Simulation summary

DFT-r2SCAN gives Ta2VC2Si [I4mm] an electronic DOS in a window of about ±0.4 eV centered on the Fermi energy of 0.382 states/eV per atom.